{"compound": "Si (001)/Mo interface", "lab value": "Mo on Si: Schottky barrier for electrons = 0.68 eV (n-type), Schottky barrier for holes = 0.42 eV (p-type)", "method": "r²SCAN with HSE06 band edges", "remark": "this method failed a lab check: a barrier's change between two nitrides or other such compounds on Si or Ge", "n-type Schottky barrier height [eV]": 0.439, "p-type Schottky barrier height [eV]": 0.680}
{"compound": "BeS (111)A/Y2SiO5 (10-1) interface, fit 2", "method": "r²SCAN+rVV10 with HSE06 band edges", "valence band offset (film relative to the substrate) [eV]": 1.98, "conduction band offset (film relative to the substrate) [eV]": -0.500}
{"compound": "Pm-3m YPt3(110) on F-43m ZnSe(110)", "method": "r²SCAN+rVV10", "remark": "this method failed a lab check: work of separation", "separation work [J/m2]": 2.15}
{"compound": "BaS3 (100) with a Hf3AlN (021) overlayer, fit 2", "method": "r²SCAN+rVV10", "shortest distance across the interface [angstrom]": 2.22, "interface dipole potential [eV]": -0.744}
{"compound": "LaGa2 (10-11) with a Zr3Al3C5 (0001) overlayer", "method": "r²SCAN+rVV10", "separation work [J/m2]": 2.25, "shortest distance across the interface [angstrom]": 2.58, "interfacial contact potential [eV]": -0.668}
{"compound": "AlSb (110)/SnO2 (110) interface", "method": "r²SCAN+rVV10 with HSE06 band edges", "valence band offset (film relative to the substrate) [eV]": 2.42, "conduction band offset (film relative to the substrate) [eV]": 1.12}
{"compound": "Si0.8125Ge0.0625Sn0.125/Si0.21875Ge0.78125 on Si0.5Ge0.5(001)", "method": "HSE06 with spin–orbit coupling", "conduction band offset (second layer relative to the first layer) [eV]": 0.292, "valence band offset (first layer relative to the second layer) [eV]": -0.254, "calculated Eg(first layer) [eV]": 0.794, "calculated Eg(second layer) [eV]": 0.832}
{"compound": "Pt (111) with a TaN (10-10) (P-6m2) overlayer", "method": "r²SCAN+rVV10", "separation work [J/m2]": 2.36, "shortest distance across the interface [angstrom]": 2.06, "interfacial contact potential [eV]": -0.283}
{"compound": "Ca3SnO (110)/AlF3 (10-14) interface", "method": "r²SCAN+rVV10 with HSE06 band edges", "valence band offset (film relative to the substrate) [eV]": 9.16, "conduction band offset (film relative to the substrate) [eV]": -1.35}
{"compound": "BaAl2O4 (0001) with a CdCN2 (01-12) overlayer", "method": "r²SCAN+rVV10", "separation work [J/m2]": 1.17, "shortest distance across the interface [angstrom]": 1.89, "interface dipole potential [eV]": 0.302}
{"compound": "LiZnN (110) with a rhombohedral InSe (0001) overlayer", "method": "r²SCAN+rVV10", "separation work [J/m2]": 0.409, "shortest distance across the interface [angstrom]": 2.64, "interface dipole potential [eV]": 0.281}
{"compound": "a-Al2O3 covered by BaIn", "method": "DFT-r2SCAN", "remark": "a learned potential made the glass", "metal work function after separation from the dielectric [eV]": 2.26, "unrelaxed work of adhesion [J/m2]": 1.83}
{"compound": "P63/mmc Cr2AlC(0001) on I-42m Cu2CdGeTe4(110)", "method": "r²SCAN+rVV10", "remark": "this method failed a lab check: work of separation", "separation work [J/m2]": 2.85}
{"compound": "GaInCuAgTe4", "space_group": "I-4", "method": "DFT-r2SCAN", "shear modulus [GPa]": 20, "Young's modulus of elasticity [GPa]": 52}
{"compound": "AgInS2 (110) with a BeO (10-10) overlayer", "method": "r²SCAN+rVV10", "separation work [J/m2]": 0.782, "shortest distance across the interface [angstrom]": 2.16, "interface dipole potential [eV]": -0.804}
{"compound": "BiTi8O7 (010) deposited on BaAgP (0001)", "method": "r²SCAN+rVV10 with HSE06 band edges", "remark": "this method failed a lab check: a barrier's change between two metals on one substrate", "n-type Schottky barrier height [eV]": 0.916, "p-type Schottky barrier height [eV]": -0.181}
{"compound": "ScNiBi (100)/Mg3Sb2 (10-11) interface", "method": "r²SCAN+rVV10 with HSE06 band edges", "valence band offset (film relative to the substrate) [eV]": 0.745, "conduction band offset (film relative to the substrate) [eV]": 0.432}
{"compound": "Fm-3m Pd(110) on R-3m B6As(01-12)", "method": "r²SCAN+rVV10", "shortest distance across the interface [angstrom]": 2.03, "interface dipole potential [eV]": -0.0805}
{"compound": "Mo (100) with a Nb3B2 (110) overlayer, fit 4", "method": "r²SCAN+rVV10", "separation work [J/m2]": 5.04, "shortest distance across the interface [angstrom]": 1.99, "interfacial contact potential [eV]": 0.784}
{"compound": "Cu6Sn5 (100) deposited on SrCl2 (110)", "method": "r²SCAN+rVV10 with HSE06 band edges", "remark": "this method failed a lab check: a barrier's change between two metals on one substrate", "n-type Schottky barrier height [eV]": 2.83, "p-type Schottky barrier height [eV]": 3.82}
{"compound": "calcite-type gallium orthoborate", "space_group": "R-3c", "method": "DFT-r2SCAN", "incompressibility [GPa]": 215}
{"compound": "Fd-3m LaPt2(110) on Fm-3m VH2(111)", "method": "r²SCAN+rVV10", "separation work [J/m2]": 2.18, "shortest distance across the interface [angstrom]": 1.76, "interfacial contact potential [eV]": -1.38}
{"compound": "SrF2 (111)/SrO (100) interface", "method": "r²SCAN+rVV10 with HSE06 band edges", "valence band offset (film relative to the substrate) [eV]": -3.92, "conduction band offset (film relative to the substrate) [eV]": 0.374}
{"compound": "ScNiSb (100) with a CoO (100) overlayer", "method": "r²SCAN+rVV10", "separation work [J/m2]": 1.34, "shortest distance across the interface [angstrom]": 1.87, "interface dipole potential [eV]": -0.0729}